Calculated properties

formula & space group & system & theory & remark & result \\
\hline
monoclinic zirconia & - & Ga$_{\mathrm{Zr}}$-V$_{\mathrm{O}}$, charge -2, spin 1/2, on the O site with 3 Zr at a mean 2.09 Å, about C1 symmetry, nucleus: Zr with 7 O at 2.05 to 2.28 Å, 3.38 Å from the atom with the most spin & HSE06 & - & Voronoi spin population of the atom 0.047 electrons; N$_s$↑ − N$_s$↓ in the atom's PAW sphere 0.003 electrons; d-orbital spin population in the atom's PAW sphere 0.030 electrons \\
hexagonal lanthanum oxide & - & Sb$_{\mathrm{La}}$, charge -1, spin 1/2, about Cs symmetry, nucleus: La with 7 O at 2.36 to 2.79 Å, 3.48 Å from the atom with the most spin, mean of 2 alike & PBEsol on HSE06 geometries & this charge is never the stable one & Voronoi spin population of the atom 0.046 electrons \\
disilicon dinitride oxide & Cmc2$_1$ & C$_{\mathrm{N}}$-N$_{\mathrm{O}}$, charge -1, spin 1/2, about C1 symmetry, nucleus: Si with 4 N at 1.62 to 1.77 Å, 4.38 Å from the atom with the most spin & PBEsol on HSE06 geometries & - & Voronoi spin population of the atom 0.013 electrons \\
3C-gallium phosphide & - & O$_{\mathrm{P}}$-Si$_{\mathrm{Ga}}$, charge +1, spin 1/2, about Cs symmetry, nucleus: Ga with 4 P at 2.36 to 2.38 Å, 3.8 Å from the atom with the most spin, mean of 2 alike & HSE06 & this charge is never the stable one & Voronoi spin population of the atom 0.013 electrons; N$_s$↑ − N$_s$↓ in the atom's PAW sphere 0.003 electrons; spin-up minus spin-down p occupation in the atom's PAW sphere 0.005 electrons; d-orbital spin population in the atom's PAW sphere 0.003 electrons \\
wurtzite aluminum nitride & - & Fe$_{\mathrm{Al}}$, charge 0, spin 5/2, about C3v symmetry, nucleus: Fe with 4 N at 1.95 to 1.97 Å, part of the defect and with the most spin & PBEsol on HSE06 geometries & - & Voronoi spin population of the atom 3.814 electrons \\
alpha-alumina & - & Si$_{\mathrm{Al}}$-Zr$_{\mathrm{Al}}$, charge -1, spin 1/2, about C1 symmetry, nucleus: Zr with 6 O at 2.10 to 2.23 Å, part of the defect and with the most spin & DD-PBE0 on HSE06 geometries & this charge is never the stable one & Voronoi spin population of the atom 0.643 electrons \\
4H-silicon carbide & P6$_3$mc & Ga$_{\mathrm{Si}}$-H$_{\mathrm{i}}$, 4H polytype, charge -1, spin 1/2, on the quasi-cubic site of Si, about Cs symmetry, nucleus: Si with 4 C at 1.89 to 1.91 Å and 1 H at 2.00 Å, 2.0 Å from the atom with the most spin & PBEsol on HSE06 geometries & this charge is never the stable one & Voronoi spin population of the atom 0.020 electrons \\
monoclinic HfO2 & P21/c & Ca on Hf's site next to Nb on Hf's site, charge 0, spin 1/2, about C1 symmetry, nucleus: Hf with 7 O at 2.04 to 2.20 Å, 2.09 Å from the atom with the most spin & HSE06 & this charge is never the stable one & Voronoi spin population of the atom -0.017 electrons; N$_s$↑ − N$_s$↓ in the atom's PAW sphere -0.001 electrons; spin-up minus spin-down p occupation in the atom's PAW sphere -0.001 electrons; d-orbital spin population in the atom's PAW sphere -0.018 electrons \\
hafnium silicate & I4$_1$/amd & F$_{\mathrm{O}}$-N$_{\mathrm{O}}$, charge -1, spin 1/2, about Cs symmetry, nucleus: Si with 1 N at 1.63 Å, 2 O at 1.65 Å and 1 Si at 2.64 Å, with the most spin & r²SCAN on HSE06 geometries & this charge is never the stable one & Voronoi spin population of the atom 0.398 electrons \\
zinc-blende InP & F-43m & O on P's site next to Si on In's site, charge +1, spin 1/2, about Cs symmetry, nucleus: In with 1 O at 2.27 Å and 3 P at 2.55 to 2.65 Å, 4.02 Å from the atom with the most spin & PBEsol on HSE06 geometries & this charge is never the stable one & Voronoi spin population of the atom 0.047 electrons \\
zinc blende Si$_{0.5}$Ge$_{0.5}$ & - & S$_{\mathrm{Si}}$, an ordered alloy, charge +1, spin 1/2, about Td symmetry, nucleus: Ge with 4 Si at 2.39 to 2.40 Å, 3.93 Å from the atom with the most spin, mean of 12 alike & r²SCAN on HSE06 geometries & - & Voronoi spin population of the atom 0.003 electrons \\
germanium-I & - & Fe$_{\mathrm{i}}$, at the measured lattice, charge +1, spin 3/2, about C3v symmetry, nucleus: Ge with 4 Ge at 2.43 to 2.44 Å, 4.99 Å from the atom with the most spin & PBEsol on HSE06 geometries & - & Voronoi spin population of the atom 0.026 electrons \\
diamond (carbon) & - & W$_{\mathrm{C}}$, charge 0, spin 1, about Td symmetry, nucleus: C with 4 C at 1.52 to 1.54 Å, 5.07 Å from the atom with the most spin, mean of 12 alike & r²SCAN on HSE06 geometries & - & Voronoi spin population of the atom 0.001 electrons \\
low quartz (silica) & - & As$_{\mathrm{Si}}$-Ga$_{\mathrm{Si}}$, charge +1, spin 1/2, about C1 symmetry, nucleus: Si with 4 O at 1.59 to 1.70 Å, 1.7 Å from the atom with the most spin & PBEsol on HSE06 geometries & HSE06, which gave the structure, may spread the hole too far & Voronoi spin population of the atom -0.009 electrons \\
cubic Y2O3 & Ia-3 & Al on Y's site next to N on O's site, charge +2, spin 1/2, on the Y site with 6 O at a mean 2.28 Å, about C1 symmetry, nucleus: Al with 3 O at 1.78 to 1.81 Å and 1 N at 1.92 Å, part of the defect, 1.92 Å from the atom with the most spin & PBEsol on HSE06 geometries & - & Voronoi spin population of the atom 0.002 electrons \\
tetragonal SrTiO3 & I4/mcm & Ru on Ti's site, charge 0, spin 1, about C1 symmetry, nucleus: Ru with 6 O at 1.90 to 2.01 Å, part of the defect and with the most spin & HSE06 & some of the distortion may be the host's own & Voronoi spin population of the atom 1.452 electrons; N$_s$↑ − N$_s$↓ in the atom's PAW sphere 0.006 electrons; spin-up minus spin-down p occupation in the atom's PAW sphere 0.004 electrons; d-orbital spin population in the atom's PAW sphere 1.428 electrons \\